With TPSS, we obtain for cubic Pt$_4$Al$_3$Sn$_5$ (P$\bar{4}$3m) (remark: doubtful: it includes the strain energy of another functional's geometry) a formation energy referenced to the Fm$\bar{3}$m phases of PtSn$_2$ and PtAl$_2$ of 3.231 meV per atom.